Relaxed structures from a DFT study of Ni(CH3C(CH2)CH3)Cl adsorbed on Al-terminated NiAl(100)

They can include metastable forms and reference structures, such as a clean host or a free molecule. Learned potentials proposed many of the starting structures, and made any amorphous part.

A slab (Al48C4ClH8Ni37), relaxed in rev-vdW-DF2 with the first 48 atoms held:
98
Lattice="10.3862 0 0 -3.9947 9.5872 0 0 0 27.5" pbc="T T F"
Al 1.997 0.4 6
Al 5.992 1.198 6
Al -0.399 1.997 6
Al 3.595 2.796 6
Al 7.59 3.595 6
Al 1.198 4.394 6
Al 5.193 5.193 6
Al -1.198 5.992 6
Al 2.796 6.791 6
Al 6.791 7.59 6
Al 0.399 8.389 6
Al 4.394 9.188 6
Ni 0 0 7.44
Ni 3.995 0.799 7.44
Ni 7.989 1.598 7.44
Ni 1.598 2.397 7.44
Ni 5.593 3.196 7.44
Ni -0.799 3.995 7.44
Ni 3.196 4.794 7.44
Ni 7.19 5.593 7.44
Ni 0.799 6.392 7.44
Ni 4.794 7.19 7.44
Ni -1.598 7.989 7.44
Ni 2.397 8.788 7.44
Al 1.997 0.4 8.881
Al 5.992 1.198 8.881
Al -0.399 1.997 8.881
Al 3.595 2.796 8.881
Al 7.59 3.595 8.881
Al 1.198 4.394 8.881
Al 5.193 5.193 8.881
Al -1.198 5.992 8.881
Al 2.796 6.791 8.881
Al 6.791 7.59 8.881
Al 0.399 8.389 8.881
Al 4.394 9.188 8.881
Ni 0 0 10.321
Ni 3.995 0.799 10.321
Ni 7.989 1.598 10.321
Ni 1.598 2.397 10.321
Ni 5.593 3.196 10.321
Ni -0.799 3.995 10.321
Ni 3.196 4.794 10.321
Ni 7.19 5.593 10.321
Ni 0.799 6.392 10.321
Ni 4.794 7.19 10.321
Ni -1.598 7.989 10.321
Ni 2.397 8.788 10.321
Al 7.586 3.592 11.726
Al 1.967 0.392 11.799
Al 5.985 1.188 11.765
Al -0.376 1.973 11.767
Al 3.587 2.817 11.757
Al 1.216 4.386 11.773
Al 5.188 5.196 11.769
Al -1.185 6.012 11.752
Al 2.799 6.79 11.763
Al 6.785 7.599 11.781
Al 0.389 8.387 11.777
Al 4.409 9.183 11.797
Ni 8 1.624 13.137
Ni -0.807 3.991 13.137
Ni 3.958 0.816 13.19
Ni 7.226 5.544 13.165
Ni 2.379 8.751 13.206
Ni 1.578 2.347 13.32
Ni 5.641 3.18 13.254
Ni 3.201 4.865 13.295
Ni 0.825 6.399 13.282
Ni 4.767 7.207 13.276
Ni -1.6 8.016 13.279
Ni 6.377 9.573 13.411
Al 3.615 2.833 14.512
Al 6.015 1.209 14.607
Al -0.457 2.037 14.625
Al 7.636 3.582 14.604
Al 1.154 4.376 14.583
Al 5.254 5.191 14.583
Al -1.197 5.967 14.565
Al 6.787 7.507 14.588
Al 2.805 6.787 14.704
Al 0.355 8.415 14.67
Al 4.335 9.259 14.715
Al 2.035 0.392 14.799
Ni 2.296 8.88 15.928
C 2.78 0.116 16.727
C 0.06 8.791 16.694
H 3.948 1.987 16.81
Cl 2.839 6.865 16.987
H -0.157 7.793 17.113
H -2.571 8.038 17.202
C 3.126 1.469 17.352
H 2.26 2.151 17.386
H 0.831 9.221 17.384
C -2.287 9.031 17.596
H 0.789 0.052 17.657
H 3.5 1.344 18.388
H -1.915 8.87 18.627

A slab (Al48C4ClH8Ni37), relaxed in rev-vdW-DF2 with the first 48 atoms held:
98
Lattice="10.3862 0 0 -3.9947 9.5872 0 0 0 27.5" pbc="T T F"
Al 1.997 0.4 6
Al 5.992 1.198 6
Al -0.399 1.997 6
Al 3.595 2.796 6
Al 7.59 3.595 6
Al 1.198 4.394 6
Al 5.193 5.193 6
Al -1.198 5.992 6
Al 2.796 6.791 6
Al 6.791 7.59 6
Al 0.399 8.389 6
Al 4.394 9.188 6
Ni 0 0 7.44
Ni 3.995 0.799 7.44
Ni 7.989 1.598 7.44
Ni 1.598 2.397 7.44
Ni 5.593 3.196 7.44
Ni -0.799 3.995 7.44
Ni 3.196 4.794 7.44
Ni 7.19 5.593 7.44
Ni 0.799 6.392 7.44
Ni 4.794 7.19 7.44
Ni -1.598 7.989 7.44
Ni 2.397 8.788 7.44
Al 1.997 0.4 8.881
Al 5.992 1.198 8.881
Al -0.399 1.997 8.881
Al 3.595 2.796 8.881
Al 7.59 3.595 8.881
Al 1.198 4.394 8.881
Al 5.193 5.193 8.881
Al -1.198 5.992 8.881
Al 2.796 6.791 8.881
Al 6.791 7.59 8.881
Al 0.399 8.389 8.881
Al 4.394 9.188 8.881
Ni 0 0 10.321
Ni 3.995 0.799 10.321
Ni 7.989 1.598 10.321
Ni 1.598 2.397 10.321
Ni 5.593 3.196 10.321
Ni -0.799 3.995 10.321
Ni 3.196 4.794 10.321
Ni 7.19 5.593 10.321
Ni 0.799 6.392 10.321
Ni 4.794 7.19 10.321
Ni -1.598 7.989 10.321
Ni 2.397 8.788 10.321
Al -1.184 6.011 11.734
Al 1.978 0.411 11.781
Al 5.977 1.205 11.784
Al -0.41 1.976 11.762
Al 3.601 2.811 11.797
Al 7.581 3.567 11.757
Al 1.228 4.416 11.756
Al 5.196 5.154 11.769
Al 2.805 6.794 11.796
Al 6.806 7.602 11.764
Al 0.385 8.4 11.756
Al 4.382 9.176 11.778
Ni -0.772 4.013 13.129
Ni 7.232 5.564 13.149
Ni 1.556 2.455 13.221
Ni 0.801 6.426 13.237
Ni 4.85 7.133 13.188
Ni 2.325 8.795 13.238
Ni 3.963 0.807 13.29
Ni 7.96 1.563 13.262
Ni 3.229 4.85 13.323
Ni -1.571 8.004 13.256
Ni 6.329 9.563 13.317
Ni 5.616 3.143 13.352
Al 1.945 0.44 14.595
Al -0.43 2.044 14.581
Al 3.548 2.808 14.624
Al 7.665 3.613 14.584
Al 1.181 4.446 14.607
Al 5.277 5.192 14.627
Al -1.195 5.958 14.555
Al 6.832 7.535 14.613
Al 4.378 9.091 14.617
Al 5.984 1.201 14.727
Al 2.845 6.809 14.744
Al 0.359 8.383 14.657
Ni 2.502 8.867 15.96
H 6.914 1.942 16.88
Cl 0.159 8.112 16.861
H 9.091 0.85 17.014
C 6.386 0.997 17.097
H 5.382 1.152 17.51
C 3.215 9.555 17.71
C 8.702 0.21 17.822
H 5.279 8.857 17.825
H 8.919 0.728 18.777
H 3.137 7.772 18.943
H 1.603 8.678 18.902
C 2.692 8.778 18.897
H 2.991 9.306 19.824

A slab (Al48C4ClH8Ni37), relaxed in rev-vdW-DF2 with the first 48 atoms held:
98
Lattice="10.3862 0 0 -3.9947 9.5872 0 0 0 27.5" pbc="T T F"
Al 1.997 0.4 6
Al 5.992 1.198 6
Al -0.399 1.997 6
Al 3.595 2.796 6
Al 7.59 3.595 6
Al 1.198 4.394 6
Al 5.193 5.193 6
Al -1.198 5.992 6
Al 2.796 6.791 6
Al 6.791 7.59 6
Al 0.399 8.389 6
Al 4.394 9.188 6
Ni 0 0 7.44
Ni 3.995 0.799 7.44
Ni 7.989 1.598 7.44
Ni 1.598 2.397 7.44
Ni 5.593 3.196 7.44
Ni -0.799 3.995 7.44
Ni 3.196 4.794 7.44
Ni 7.19 5.593 7.44
Ni 0.799 6.392 7.44
Ni 4.794 7.19 7.44
Ni -1.598 7.989 7.44
Ni 2.397 8.788 7.44
Al 1.997 0.4 8.881
Al 5.992 1.198 8.881
Al -0.399 1.997 8.881
Al 3.595 2.796 8.881
Al 7.59 3.595 8.881
Al 1.198 4.394 8.881
Al 5.193 5.193 8.881
Al -1.198 5.992 8.881
Al 2.796 6.791 8.881
Al 6.791 7.59 8.881
Al 0.399 8.389 8.881
Al 4.394 9.188 8.881
Ni 0 0 10.321
Ni 3.995 0.799 10.321
Ni 7.989 1.598 10.321
Ni 1.598 2.397 10.321
Ni 5.593 3.196 10.321
Ni -0.799 3.995 10.321
Ni 3.196 4.794 10.321
Ni 7.19 5.593 10.321
Ni 0.799 6.392 10.321
Ni 4.794 7.19 10.321
Ni -1.598 7.989 10.321
Ni 2.397 8.788 10.321
Al 1.996 0.395 11.795
Al 5.995 1.192 11.773
Al -0.406 1.995 11.768
Al 3.582 2.775 11.757
Al 7.584 3.611 11.781
Al 1.185 4.383 11.753
Al 5.211 5.196 11.762
Al -1.201 5.979 11.779
Al 2.811 6.803 11.753
Al 6.794 7.606 11.774
Al 0.401 8.393 11.768
Al 4.394 9.197 11.793
Ni 3.192 4.783 13.147
Ni 5.546 3.185 13.204
Ni 0.85 6.391 13.182
Ni 4.8 7.181 13.227
Ni -0.012 0.044 13.301
Ni 4.001 0.779 13.255
Ni 7.984 1.627 13.281
Ni 1.578 2.4 13.262
Ni -0.796 3.955 13.276
Ni 7.181 5.664 13.324
Ni -1.576 7.961 13.25
Ni 2.396 8.778 13.254
Al 5.991 1.208 14.622
Al 3.569 2.798 14.613
Al 7.529 3.633 14.602
Al 1.241 4.424 14.587
Al 5.136 5.164 14.599
Al -1.126 5.962 14.615
Al 2.825 6.766 14.625
Al 6.787 7.624 14.626
Al 0.407 8.352 14.634
Al 2.038 0.391 14.674
Al -0.407 2.019 14.661
Al 4.357 9.167 14.673
Ni 6.416 9.45 16.067
Cl -0.397 1.975 16.923
H 5.975 6.892 16.932
H -2.598 7.248 16.94
C 6.767 7.652 17.018
C 6.558 8.69 17.963
H 4.41 8.378 18.081
H -1.723 9.221 18.097
C 5.236 8.782 18.684
C -2.645 9.277 18.693
H 8.99 0.231 18.96
H 1.175 0.738 18.972
H 5.294 8.197 19.621
H -2.482 8.712 19.63

A slab (Al48C4ClH8Ni37), relaxed in rev-vdW-DF2 with the first 48 atoms held:
98
Lattice="10.3862 0 0 -3.9947 9.5872 0 0 0 27.5" pbc="T T F"
Al 1.997 0.4 6
Al 5.992 1.198 6
Al -0.399 1.997 6
Al 3.595 2.796 6
Al 7.59 3.595 6
Al 1.198 4.394 6
Al 5.193 5.193 6
Al -1.198 5.992 6
Al 2.796 6.791 6
Al 6.791 7.59 6
Al 0.399 8.389 6
Al 4.394 9.188 6
Ni 0 0 7.44
Ni 3.995 0.799 7.44
Ni 7.989 1.598 7.44
Ni 1.598 2.397 7.44
Ni 5.593 3.196 7.44
Ni -0.799 3.995 7.44
Ni 3.196 4.794 7.44
Ni 7.19 5.593 7.44
Ni 0.799 6.392 7.44
Ni 4.794 7.19 7.44
Ni -1.598 7.989 7.44
Ni 2.397 8.788 7.44
Al 1.997 0.4 8.881
Al 5.992 1.198 8.881
Al -0.399 1.997 8.881
Al 3.595 2.796 8.881
Al 7.59 3.595 8.881
Al 1.198 4.394 8.881
Al 5.193 5.193 8.881
Al -1.198 5.992 8.881
Al 2.796 6.791 8.881
Al 6.791 7.59 8.881
Al 0.399 8.389 8.881
Al 4.394 9.188 8.881
Ni 0 0 10.321
Ni 3.995 0.799 10.321
Ni 7.989 1.598 10.321
Ni 1.598 2.397 10.321
Ni 5.593 3.196 10.321
Ni -0.799 3.995 10.321
Ni 3.196 4.794 10.321
Ni 7.19 5.593 10.321
Ni 0.799 6.392 10.321
Ni 4.794 7.19 10.321
Ni -1.598 7.989 10.321
Ni 2.397 8.788 10.321
Al 1.21 4.415 11.733
Al 1.96 0.387 11.769
Al 5.986 1.183 11.778
Al -0.422 1.978 11.757
Al 3.601 2.814 11.764
Al 7.574 3.578 11.762
Al 5.211 5.179 11.781
Al -1.19 6.028 11.756
Al 2.813 6.782 11.755
Al 6.803 7.6 11.797
Al 0.399 8.398 11.796
Al 4.406 9.177 11.784
Ni 1.555 2.424 13.149
Ni -0.793 4.026 13.129
Ni 3.92 0.828 13.188
Ni 7.261 5.576 13.222
Ni 0.829 6.406 13.236
Ni 2.43 8.724 13.237
Ni 7.969 1.557 13.262
Ni 5.595 3.129 13.317
Ni 3.199 4.823 13.255
Ni 4.813 7.164 13.29
Ni -1.559 8.041 13.323
Ni 10.329 0.001 13.352
Al 1.964 0.476 14.628
Al 5.909 1.145 14.617
Al -0.412 2.073 14.584
Al 3.529 2.813 14.613
Al 7.645 3.583 14.582
Al 1.166 4.384 14.554
Al 5.25 5.16 14.594
Al -1.144 5.995 14.607
Al 6.819 7.55 14.624
Al 2.807 6.751 14.654
Al 0.397 8.44 14.744
Al 4.399 9.181 14.727
Ni 2.428 8.914 15.959
H 8.714 0.743 16.878
Cl 2.634 6.459 16.857
H 6.856 2.324 17.025
C 4.056 9.475 17.095
H 4.591 8.61 17.507
C 6.783 0.244 17.713
C 6.422 1.71 17.831
H 5.333 1.868 17.837
H 6.815 2.108 18.788
H 2.621 8.001 18.901
H 1.179 9.048 18.939
C 2.279 9.04 18.897
H 2.64 9.524 19.826

A slab (Al48C4ClH8Ni37), relaxed in rev-vdW-DF2 with the first 48 atoms held:
98
Lattice="10.3862 0 0 -3.9947 9.5872 0 0 0 27.5" pbc="T T F"
Al 1.997 0.4 6
Al 5.992 1.198 6
Al -0.399 1.997 6
Al 3.595 2.796 6
Al 7.59 3.595 6
Al 1.198 4.394 6
Al 5.193 5.193 6
Al -1.198 5.992 6
Al 2.796 6.791 6
Al 6.791 7.59 6
Al 0.399 8.389 6
Al 4.394 9.188 6
Ni 0 0 7.44
Ni 3.995 0.799 7.44
Ni 7.989 1.598 7.44
Ni 1.598 2.397 7.44
Ni 5.593 3.196 7.44
Ni -0.799 3.995 7.44
Ni 3.196 4.794 7.44
Ni 7.19 5.593 7.44
Ni 0.799 6.392 7.44
Ni 4.794 7.19 7.44
Ni -1.598 7.989 7.44
Ni 2.397 8.788 7.44
Al 1.997 0.4 8.881
Al 5.992 1.198 8.881
Al -0.399 1.997 8.881
Al 3.595 2.796 8.881
Al 7.59 3.595 8.881
Al 1.198 4.394 8.881
Al 5.193 5.193 8.881
Al -1.198 5.992 8.881
Al 2.796 6.791 8.881
Al 6.791 7.59 8.881
Al 0.399 8.389 8.881
Al 4.394 9.188 8.881
Ni 0 0 10.321
Ni 3.995 0.799 10.321
Ni 7.989 1.598 10.321
Ni 1.598 2.397 10.321
Ni 5.593 3.196 10.321
Ni -0.799 3.995 10.321
Ni 3.196 4.794 10.321
Ni 7.19 5.593 10.321
Ni 0.799 6.392 10.321
Ni 4.794 7.19 10.321
Ni -1.598 7.989 10.321
Ni 2.397 8.788 10.321
Al 1.997 0.406 11.768
Al 5.979 1.189 11.774
Al -0.416 1.997 11.781
Al 3.586 2.793 11.793
Al 7.594 3.577 11.762
Al 1.206 4.394 11.773
Al 5.188 5.175 11.753
Al -1.183 6.013 11.757
Al 2.793 6.787 11.768
Al 6.796 7.606 11.752
Al 0.403 8.392 11.794
Al 4.405 9.195 11.779
Ni 7.198 5.6 13.147
Ni 5.604 3.193 13.228
Ni -0.807 4.042 13.203
Ni 4.813 7.144 13.181
Ni 2.431 8.779 13.25
Ni 0.037 0.013 13.276
Ni 3.949 0.792 13.301
Ni 7.92 1.579 13.325
Ni 1.57 2.39 13.281
Ni 3.204 4.798 13.254
Ni 0.82 6.393 13.255
Ni -1.609 8.006 13.262
Al 5.959 1.189 14.626
Al -0.457 2.039 14.602
Al 7.595 3.659 14.599
Al 1.189 4.391 14.622
Al 5.228 5.176 14.625
Al -1.21 6.016 14.613
Al 2.833 6.798 14.635
Al 6.779 7.539 14.587
Al 4.45 9.133 14.615
Al 1.974 0.398 14.66
Al 3.6 2.838 14.672
Al 0.422 8.354 14.674
Ni 4.13 0.829 16.067
Cl 2.018 0.407 16.923
H 6.683 0.392 16.945
H 6.335 2.206 16.927
C 5.927 1.188 17.018
C 4.885 0.998 17.963
H 4.369 3.108 18.064
H 1.186 8.437 18.114
C 4.3 2.195 18.672
C 0.791 9.275 18.704
H 3.247 2.032 18.942
H -0.247 9.047 18.988
H 4.857 2.366 19.611
H 1.379 9.344 19.639
